formula & system & theory & remark & stable charge state throughout the Si band gap [e] \\
\hline
a regular Si-Si bond with added S near the interface of SiO2 on Si(001) (model 3) & 1.6 Å into the Si from interface 1 & HISS & one site in one model; shallow levels aren't counted & 0.00 \\